Computed values

Formula & Space group & System & Theory & Remark & Result \\
\hline
ordered Ga$_{0.125}$Al$_{0.875}$N & Cm, no. 8 & hydrogen at the nitrogen position, an ordered alloy, on the 4b site with 3 Al + 1 Ga neighbours at a mean 1.90 Å & HSE06 hybrid DFT & a charge may not be stable; the host's gap may be too narrow & E(-1/-2) - E$_{VBM}$ 5.04 eV; E$_{CBM}$ - E(-1/-2) 0.19 eV \\
gallium(III) nitride & - & hafnium at the gallium position & r²SCAN with HSE06 band edges + a hydrogenic model with r²SCAN's band mass & spin-orbit coupling matters here, and is left out; less sure for a partly filled d or f shell; the host's gap may be too narrow; this method missed its lab check & E(+1/0) - E$_{VBM}$ 3.19 eV; E$_{CBM}$ - E(+1/0) 0.03 eV \\
HfZrO4 & Pc & Si on Hf's site next to interstitial O, an ordered alloy, in its lowest form at each charge & DD-r²SCAN & not checked against measurements & E(0/-2) - E$_{VBM}$ 2.56 eV; dε(0/-2)/dP, referenced to the VBM 11 meV/GPa; pressure dependence of the (0/-2) level depth below E$_C$, d(E$_C$ − E$_T$)/dP 2 meV/GPa \\
α-quartz silicon dioxide & P3$_2$21, no. 154 & silver at the silicon position, in its lowest form at each charge & HSE06 hybrid DFT & not checked against measurements & E(0/-1) - E$_{VBM}$ 2.09 eV \\
oxygen interstitial in a-InGaZnO$_4$ & - & at a site where it rests at charge 0 as a peroxide ion, with O bonded to Ga at 2.05 Å, and O bonded to In at 2.15 Å, In at 2.21 Å, In at 2.65 Å & HSE06 hybrid DFT & a learned potential made the glass; not checked against measurements, and a related check on crystals missed; one site in one model & E(0/-2) - E$_{VBM}$ 1.73 eV \\
tetragonal lead titanium oxide & P4mm, no. 99 & chromium interstitial defect & r²SCAN with HSE06 band edges & a lower state may be missing; less sure for a partly filled d or f shell; the host's gap is unsure & E(+3/+2) - E$_{VBM}$ 0.92 eV; E$_{CBM}$ - E(+3/+2) 2.13 eV \\
carbon & Fd$\bar{3}$m, no. 227 & substitutional barium & r²SCAN with HSE06 band edges & not converged with the cell's size; the host's gap may be too narrow & E(+1/0) - E$_{VBM}$ 1.85 eV; E$_{CBM}$ - E(+1/0) 3.45 eV; E(0/-1) - E$_{VBM}$ 3.63 eV; E$_{CBM}$ - E(0/-1) 1.67 eV; E(-1/-2) - E$_{VBM}$ 4.19 eV; E$_{CBM}$ - E(-1/-2) 1.11 eV \\
h-BN & P63/mmc & Re on B's site & DD-RSH-CAM & spin-orbit coupling matters here, and is left out; less sure for a partly filled d or f shell & E(-1/-2) - E$_{VBM}$ 5.94 eV; E$_{CBM}$ - E(-1/-2) 0.79 eV \\
greenockite (cadmium(II) sulfide) & - & tungsten at the cadmium position & DD-RSH-CAM & spin-orbit coupling matters here, and is left out; less sure for a partly filled d or f shell; a charge may not be stable & E(+4/+3) - E$_{VBM}$ 0.11 eV; E$_{CBM}$ - E(+4/+3) 2.70 eV \\
rutile magnesium difluoride & P4$_2$/mnm, no. 136 & tin at the magnesium position & r²SCAN with HSE06 band edges & a charge may not be stable; the host's gap may be too narrow & E(+1/0) - E$_{VBM}$ 4.49 eV; E$_{CBM}$ - E(+1/0) 4.98 eV \\
zinc-blende Si$_{0.5}$Ge$_{0.5}$ & - & cobalt interstitial defect, an ordered alloy, net spin 2 μB at charge +1 and 3 μB at charge 0 & DD-r²SCAN & - & E(+1/0) - E$_{VBM}$ 0.93 eV; E$_{CBM}$ - E(+1/0) 0.17 eV \\
Ni interstitial impurity inside a free-standing octahedral (1T) SnS$_2$ monolayer & - & - & r²SCAN+rVV10 & the same atoms are lower as another defect; a charge between them is left out, and may be lower; such values missed their lab check & E(+2/0) - E$_{VBM}$ 0.32 eV; E$_{CBM}$ - E(+2/0) 1.63 eV; position of the +2/0 defect transition level relative to E$_{vac}$ -6.79 eV \\
gallium(III) arsenide & - & aluminum interstitial defect & r²SCAN with HSE06 band edges & a charge may not be stable; a lower state may be missing; the guest may have taken a host atom's site; spin-orbit coupling matters here, and is left out; an unsure finite-size correction & E(+3/+1) - E$_{VBM}$ 0.12 eV; E$_{CBM}$ - E(+3/+1) 1.24 eV \\
2H-MoSe2 & P63/mmc & interstitial O & DD-RSH-CAM & a lower state may be missing; a charge may not be stable; this method missed its lab check & E(0/-1) - E$_{VBM}$ 1.32 eV; E$_{CBM}$ - E(0/-1) 0.07 eV \\
Cl on an outer site of N in free-standing monolayer MoSi2N4 & - & - & r²SCAN+rVV10 + SOC & an unsure charge correction; such values missed their lab check & E(+2/0) - E$_{VBM}$ -0.46 eV; E$_{CBM}$ - E(+2/0) 2.36 eV; position of the +2/0 defect transition level relative to E$_{vac}$ -5.93 eV; E(-1/-2) - E$_{VBM}$ 2.39 eV; E$_{CBM}$ - E(-1/-2) -0.49 eV; position of the -1/-2 defect transition level relative to E$_{vac}$ -3.08 eV \\
monoclinic hafnium dioxide & P2$_1$/c, no. 14 & iron at the hafnium position, net spin 4 μB at charge 0 and 5 μB at charge -1 & DD-r²SCAN & the spin is unsure & E(0/-1) - E$_{VBM}$ 0.93 eV; E$_{CBM}$ - E(0/-1) 5.65 eV \\